First-principles data

| compound | space group | case | theory | remark | result | experiment |
|---|---|---|---|---|---|---|
| TaIrSi | Pnma | (010) surface, 7.6 Å film | PBE | - | mean density of states in a window of roughly ±0.2 eV centred on E_F 0.683 states/eV per atom | - |
| CuBr2 | - | neutral Br vacancy in a sheet, 36-atom cell | PBE | doubtful: the cells may be in different spin or electronic states, so their differences needn't come from the stated change | electron work function 6.0 eV | - |
| TaSSe | P21/m | - | PBE+D3(BJ) | - | mean density of states in a window of roughly ±0.2 eV centred on E_F 0.471 states/eV per atom | - |
| trigonal Al2InN3 | P3m1 | Ga_{Al} center (site 2 of 4), 1 out of 12 | r2SCAN | - | theoretical widest band gap in the vicinity of the Fermi level 0.967 eV; theoretical energy gap between occupied and unoccupied states 0.967 eV | - |
| monoclinic ordered Zr0.5Ti0.5O2(001) surface | P2/c | thickness t = 7.7 Å | rigid-ion Morse (force field) | - | surface energy 1.4 J/m² | - |
| AlIn2GaTe4 | I222 | - | PET-MAD-S 1.6 (machine-learned potential) | - | enthalpy of formation -0.2 eV per atom | - |
| trigonal AsGa2N | P3m1 | - | PET-OMat-S (machine-learned potential) | - | mean atomic volume 17 Å³/atom | - |
| CdI2-type tin(IV) selenide | - | 2D slab, thickness of 3 layers | PBE+D3(BJ) | - | theoretical smallest valence-to-conduction band gap at the same k-point 0.935 eV | bulk SnSe2 (CdI2 type (C6), P-3m1): smallest direct gap 1.62 eV (direct transition, optical absorption) |
| monoclinic As5Fe3NiSb3 | Pm | - | PET-OMat-S (machine-learned potential) | - | polycrystalline transverse sound velocity 2.696 km s⁻¹; Debye temperature (elastic) 343.4 K | - |
| θ-aluminium oxide(100) surface | - | thickness t = 17.4 Å | LDA | - | surface energy 0.9 J/m² | Al2O3 (phase not stated): mean surface energy 0.905 J/m² (polycrystal) |
| monoclinic Ag3BiIn2O6 | C2/m | - | r²SCAN+rVV10 | - | compression modulus 121 GPa | - |
| monoclinic AlGaPSb | Cm | - | PBEsol | - | density ρ 4.263 g/cc; average nearest-neighbor distance 2.433 Å; lattice constant a 13.58 Å; lattice parameter b 4.095 Å; cell length c 11.59 Å; cell angle beta (conventional cell) 115.2 degrees | - |
| cubic Fe (elemental iron) | Fm-3m | (110) surface, thickness t = 3.6 Å | EAM (force field) | - | surface energy 2.4 J/m² | Fe (phase not stated): mean surface energy 2.1 J/m² (generally measured just below melting point) |
| monoclinic ordered Hf0.25Zr0.75O2 | C2/m | - | optB88-vdW | doubtful: it includes the strain energy of another functional's geometry | enthalpy of formation -3.8 eV per atom | - |
| tetragonal Al2LaO6Y | P4/mmm | - | BLYP | doubtful: it includes the strain energy of another functional's geometry | alloy formation enthalpy from the Pm-3m parent compounds LaAlO3 and YAlO3 5.193 meV/atom | - |
| trigonal CdHg5S6 | P31m | - | PBEsol | - | enthalpy of formation -0.3 eV per atom | - |
| monoclinic ordered Ga0.5Al0.5As | Cm | - | PBEsol | - | theoretical VBM–CBM gap 1.0 eV | - |
| corundum-type lutetium(III) sulfide(0001) surface | - | thickness t = 9.0 Å | r2SCAN | - | ionisation energy 7.4 eV | - |
| 4H-germanium | - | Vac_{Ge}^× center (site 2 of 2), -3% biaxial (0001) strain, 32-atom supercell, elemental reference states | PBEsol | doubtful: it includes the strain energy of another functional's geometry | E_f 1.9 eV | - |
| K2SbNbO6 | Amm2 | N substituting for O (next to 2 Nb), 8.33% N | PBE0 | - | total spin magnetic moment of the cell 1.002 Bohr magnetons; maximum site-projected spin moment 0.592 Bohr magnetons | - |
| Cu3S4 | Fd-3m | - | r2SCAN | - | mean atomic volume 16 Å³/atom | - |
| D023 hafnium trialuminide | I4/mmm | - | PBE | - | lattice constant a 4.000 Å; cell length c 17.19 Å | a = 3.98 Å (ZrAl3 type (DO23), slightly Al-rich) |
| monoclinic Al3GaIn2N3P3 | Cm | - | SevenNet-0 (machine-learned potential) | - | longitudinal acoustic velocity (polycrystalline average) 5.397 km s⁻¹; polycrystalline transverse sound velocity 2.647 km s⁻¹; Debye temperature (elastic) 343.4 K | - |
| trigonal ZrTe2 (zirconium(IV) telluride) | P-3m1 | biaxially strained by -0.75% in the (0001) plane | PBE+D3(BJ) | - | lattice constant a 3.846 Å; cell length c 6.565 Å | unstrained ZrTe2 (octahedral coordination, P-3m1): a = 3.95, c = 6.63 Å |
| monoclinic ordered Ge0.5Si0.5O2 | P21 | - | HSE06@PBE | - | theoretical VBM–CBM gap 6.1 eV | - |
| monoclinic Mo6W(110) surface | C2/m | thickness t = 8.7 Å | revPBE | - | electron work function 4.2 eV | - |
| orthorhombic lanthanum orthotantalate(010) surface | - | thickness t = 7.3 Å | PBEsol | - | surface energy 0.7 J/m² | - |
| Ag2MgC2O6 | P-1 | - | PBE | - | theoretical VBM–CBM gap 1.5 eV | - |
| RbLi4La | P6/mmm | - | SCAN | - | theoretical VBM–CBM gap 0.0 eV | - |
| HfTiGe2Si2 | F222 | (110) surface, 8.7 Å film | PBEsol | - | mean density of states in a window of roughly ±0.2 eV centred on E_F 0.527 states/eV per atom | - |
| hexagonal AgAlO2 (silver aluminum oxide) | P63/mmc | (11-20) surface, thickness t = 4.3 Å | PBEsol | - | ionisation energy 5.3 eV | - |
| thiogallate-type cadmium aluminum selenide | - | - | r2SCAN | - | frequency of the highest optical mode at Γ in the computed cell 372.8 1/cm | - |